DFT results

Task: estimate the rev-vdW-DF2 result for PtGeSb2Te5 (P3m1).
Answer: heat of formation -0.1 eV atom⁻¹

Task: estimate the PET-MAD-S 1.6 (machine-learned potential) result for BaLiTeF (P4/nmm) (-2.4% biaxial strain in the (110) plane).
Answer: strain energy 5.924 meV/atom and direction-averaged in-plane stress σip (positive for tension) -1.657 GPa

Q: What does MACE-MPA-0 (machine-learned potential) give for RuHfSr2O6 (C2/m) (+2% biaxial strain in the (001) plane, other dimensions held)?
A: The strain energy is 11.13 meV/atom and the direction-averaged in-plane stress σip (positive for tension) is 6.511 GPa.

Task: estimate the PBE result for FeCo (Imma).
Answer: near-Fermi-level density of states (DOS, window half-width ≈ 0.2 eV) 0.688 states/eV per atom, ⟨vF⟩ 3.708 10⁵ m/s, spin polarization near the Fermi level -58.46 % and maximum local spin moment 2.667 μ_B
When FeCo (Pm-3m) is measured, the ordered moment is 2.9 μB (for Fe).

Q: What does SevenNet-0 (machine-learned potential) give for Mg2HfSiO6 (R3)?
A: The compression modulus is 155 GPa.

Task: estimate the PBE result for HfSiO4 (Cmmm) (+1.2% biaxial strain in the (001) plane).
Answer: maximum first-shell bond length around hafnium 2.147 Å and out-of-plane strain normal to (001) -0.738 %

Q: What does r2SCAN give for 2H-AgCoO2 (P63/mmc) (+2.25% biaxial strain in the (0001) plane) (remark: without LO-TO splitting)?
A: The ω_max(Γ) is 669 cm-1.

Task: estimate the SevenNet-0 (machine-learned potential) result for PbCaNb2O6 (P4/mmm).
Answer: V/N 13 A^3/atom

Task: estimate the PBEsol result for Cu (+3% uniaxial strain along [111], other dimensions held).
Answer: average distance from each atom to its closest neighbor 2.519 Å, d_min(Cu–first shell) 2.519 Å and maximum first-shell bond length around copper 2.570 Å

Task: estimate the Stillinger-Weber (force field) result for Zn2Cd5SSe6 (R3m) (+4.5% biaxial strain in the (10-10) plane, other dimensions held).
Answer: strain energy 42.41 meV/atom and direction-averaged in-plane stress σip (positive for tension) 5.484 GPa

Q: What does PBEsol give for AlCuTe2 (I-42d)?
A: The unit-cell edge length a is 5.995 Å, the unit cell dimension c is 11.94 Å, the density is 5.349 g/cm3 and the average distance from each atom to its closest neighbor is 2.572 Å.
Measurements on it find a = 5.976, c = 11.8 Å (chalcopyrite, 298 K) and a density of 5.5 g/cm³ (chalcopyrite).

Task: estimate the PBEsol result for Hf2SrBaO6 (P4/mmm) (+1% uniaxial strain along [110]).
Answer: effective mass of electrons 0.45 m0

Task: estimate the r2SCAN result for cubic TiO2 (Fm-3m).
Answer: heat of formation -3.0 eV atom⁻¹
Experimentally, TiO2 (phase not stated) has a formation enthalpy of -939.7 kJ/mol, or -3.246 eV/atom (298.15 K).

Q: What does PBEsol give for YGaAlN3 (Cm)?
A: The unit-cell edge length a is 5.810 Å, the unit cell dimension b is 10.18 Å, the unit cell dimension c is 5.166 Å, the density is 4.951 g/cm3, the average distance from each atom to its closest neighbor is 1.964 Å and the β angle of the conventional unit cell is 90.09 °.

Q: What does r2SCAN+D3(BJ) give for ZnMg5O6 (P31m)?
A: The calculated minimum vertical band gap is 3.723 eV.

Q: What does rev-vdW-DF2 give for MoWSe2Te2 (P3m1) (+1.5% uniaxial strain along [11-20])?
A: The average transverse strain is -0.294 %.